{"compound": "W2Pd3Pt4", "space_group": "C2/m", "method": "r2SCAN", "reflectivity for light of wavelength 450 nm [%]": 67, "reflectivity for light of wavelength 550 nm [%]": 60, "reflectivity for light of wavelength 633 nm [%]": 59, "reflectivity for light of wavelength 650 nm [%]": 59}
{"compound": "CaPd₆Au₅", "space_group": "Immm", "method": "r2SCAN", "reflectivity for light of wavelength 450 nm [%]": 52, "reflectivity for light of wavelength 550 nm [%]": 54, "reflectivity for light of wavelength 633 nm [%]": 57, "reflectivity for light of wavelength 650 nm [%]": 58}
{"compound": "Y₃Bi₂Te", "space_group": "Immm", "method": "r2SCAN+rVV10", "reflectivity for light of wavelength 450 nm [%]": 38, "reflectivity for light of wavelength 550 nm [%]": 37, "reflectivity for light of wavelength 633 nm [%]": 35, "reflectivity for light of wavelength 650 nm [%]": 34}
{"compound": "NiAu₆Zn₁₂", "space_group": "R-3m", "method": "r2SCAN", "reflectivity for light of wavelength 450 nm [%]": 72, "reflectivity for light of wavelength 550 nm [%]": 74, "reflectivity for light of wavelength 633 nm [%]": 70, "reflectivity for light of wavelength 650 nm [%]": 69}
{"compound": "SrNi₄GeP₂", "space_group": "P4/mmm", "method": "r2SCAN", "reflectivity for light of wavelength 450 nm [%]": 44, "reflectivity for light of wavelength 550 nm [%]": 58, "reflectivity for light of wavelength 633 nm [%]": 61, "reflectivity for light of wavelength 650 nm [%]": 61}
{"compound": "BaAgAs", "space_group": "P-6m2", "method": "r2SCAN+rVV10", "reflectivity for light of wavelength 450 nm [%]": 37, "reflectivity for light of wavelength 550 nm [%]": 52, "reflectivity for light of wavelength 633 nm [%]": 43, "reflectivity for light of wavelength 650 nm [%]": 42}
{"compound": "Au₁₄InSn", "space_group": "P4/mmm", "method": "r2SCAN", "reflectivity for light of wavelength 450 nm [%]": 54, "reflectivity for light of wavelength 550 nm [%]": 66, "reflectivity for light of wavelength 633 nm [%]": 75, "reflectivity for light of wavelength 650 nm [%]": 77}
{"compound": "HfVCr", "space_group": "Imma", "method": "r2SCAN", "reflectivity for light of wavelength 450 nm [%]": 56, "reflectivity for light of wavelength 550 nm [%]": 61, "reflectivity for light of wavelength 633 nm [%]": 66, "reflectivity for light of wavelength 650 nm [%]": 66}
{"compound": "La₃Pd₄Zn₂", "space_group": "C2/m", "method": "r2SCAN", "reflectivity for light of wavelength 450 nm [%]": 44, "reflectivity for light of wavelength 550 nm [%]": 44, "reflectivity for light of wavelength 633 nm [%]": 53, "reflectivity for light of wavelength 650 nm [%]": 55}
{"compound": "Sr₃Cu₂Si₂", "space_group": "C2/m", "method": "r2SCAN", "reflectivity for light of wavelength 450 nm [%]": 46, "reflectivity for light of wavelength 550 nm [%]": 50, "reflectivity for light of wavelength 633 nm [%]": 47, "reflectivity for light of wavelength 650 nm [%]": 45}
{"compound": "AcCuSb2", "space_group": "P4/nmm", "method": "r2SCAN+rVV10", "reflectivity for light of wavelength 450 nm [%]": 46, "reflectivity for light of wavelength 550 nm [%]": 40, "reflectivity for light of wavelength 633 nm [%]": 40, "reflectivity for light of wavelength 650 nm [%]": 39}
{"compound": "Pd₃PtAs₂", "space_group": "Cmc2₁", "method": "r2SCAN", "reflectivity for light of wavelength 450 nm [%]": 54, "reflectivity for light of wavelength 550 nm [%]": 55, "reflectivity for light of wavelength 633 nm [%]": 57, "reflectivity for light of wavelength 650 nm [%]": 58}